DFT results

Compound & Space group & Method & Remark & Result \\
\hline
LiEuF3 & P63/mmc & r²SCAN+U, with Eu²⁺ and U = 5 eV & - & r2SCAN+U energy of the lowest unoccupied 4f state 15.3 eV; position of the highest occupied 4f level (r2SCAN+U) 4.6 eV \\
tetragonal SrOs$_2$B$_2$ & I4/mmm, No. 139 & DFT-r2SCAN & - & calculated band gap 0.0 eV \\
trigonal Li$_2$Y$_2$CdTe$_5$ & P3m1, No. 156 & DFT-HSE06 & - & calculated band gap 1.1 eV \\
monoclinic ZnCr$_2$O$_2$Cl$_4$ & C2/m, No. 12 & r²SCAN+rVV10 & the magnetic order is undecided & net magnetic moment μ 0.7 Bohr magnetons per atom \\
orthorhombic GdTi$_2$B$_6$ & Pmma, No. 51 & DFT-PBE & - & largest atom-resolved magnetic moment 6.89 Bohr magnetons; saturation magnetisation μ_0M_s 0.00 T; magnitude of the spin polarisation P at the Fermi energy 0.0 %; energy of the lowest non-ferromagnetic order relative to the ferromagnetic state -3 meV per magnetic atom \\
NaMn3O6 & P1 & DFT-r2SCAN & - & density ρ 4.34 g/cc; cohesive energy per atom 4.81 eV/atom \\
Ba3FeRuO7 & I4mm & r²SCAN+U & - & net magnetic moment μ 0.0 Bohr magnetons per atom \\
hexagonal GdMg$_6$Pt$_3$ & P$\bar{6}$m2, No. 187 & DFT-r2SCAN & - & volume 20 Å³/atom \\
rhombohedral CsTl$_2$LuF$_6$ & R3, No. 146 & DFT-r2SCAN & - & density ρ 6.57 g/cc; decomposition energy ΔE$_d$ (compound minus competing phases) 24 meV atom⁻¹; cohesive energy per atom 4.54 eV/atom \\
cubic Cs$_2$LiAlF$_6$ & Fm$\bar{3}$m, No. 225 & PBE0 & - & volume 16 Å³/atom \\
tetragonal TlCuTe & P4/nmm, No. 129 & r²SCAN+rVV10 & - & volume 26 Å³/atom \\
KB2C & I4/mmm & DFT-r2SCAN & - & density ρ 2.17 g/cc; cohesive energy per atom 5.15 eV/atom \\